{"formula": "hexagonal SiC", "sg": "P63mc, no. 186", "case": "(0001) SF with the Zhdanov sequence (3,2), 4H polytype, Zhdanov numbers counted towards the Si face, repeated every 53 Å", "xc": "TASK on r2SCAN geometries", "remark": "not checked against measurements", "calculated BGN [eV]": 0.211, "ΔEv relative to the perfect crystal [eV]": 0.006, "CBM shift relative to the perfect crystal [eV]": -0.205}
{"formula": "cubic InAs", "sg": "F-43m, no. 216", "case": "shifted antiphase boundary (APB) on the (110) plane, after sliding sideways from the ideal structure, repeated every 30 Å", "xc": "HSE06 on r2SCAN geometries", "remark": "not checked against measurements; a shift away from the gap comes only from the repetition", "calculated BGN [eV]": 0.065, "ΔEv relative to the perfect crystal [eV]": 0.135, "CBM shift relative to the perfect crystal [eV]": 0.070}
{"formula": "AlSb", "sg": "F-43m", "case": "antiphase boundary on (110), under 2% tensile biaxial strain in the plane, repeated every 30 Å", "xc": "DFT (r2SCAN)", "remark": "not checked against measurements", "calculated BGN [eV]": 0.293, "ΔEv relative to the perfect crystal [eV]": 0.236, "CBM shift relative to the perfect crystal [eV]": -0.058}